Computed values

formula  symmetry  case  theory  remark  result
rhombohedral lanthanum aluminate  -  substitutional magnesium on the aluminum site, ground-state structure at each charge state q  HSEsol  not checked against measurements  transition level above valence band (+1/0) 0.18 eV
O interstitial in amorphous InGaZnO₄  -  at a site where it rests at charge 0 as a peroxide ion, with O bonded to Ga at 2.00 Å, Zn at 2.28 Å, and O bonded to Ga at 1.93 Å, Zn at 2.14 Å, In at 2.43 Å  r2SCAN meta-GGA  a learned potential made the glass; not checked against measurements, and a related check on crystals missed; one site in one model; includes a lasting rearrangement of the glass  transition level above valence band (0/-2) 0.51 eV
α-calcium fluoride  -  substitutional arsenic on the fluorine site  r2SCAN with HSE06 band edges  the host's gap may be too narrow  transition level above valence band (+2/+1) 5.07 eV; transition level below conduction band (+2/+1) 4.38 eV; transition level above valence band (+1/0) 5.48 eV; transition level below conduction band (+1/0) 3.96 eV; transition level above valence band (0/-1) 5.98 eV; transition level below conduction band (0/-1) 3.47 eV
zinc-blende GaSb  F-43m  Ti on Ga's site  G0W0@r2SCAN + r2SCAN+rVV10 relaxation energies  an unsure finite-size correction; spin-orbit coupling matters here, and is left out; less sure for a partly filled d or f shell; not converged with the cell's size; not checked against measurements  transition level above valence band (+1/0) 0.38 eV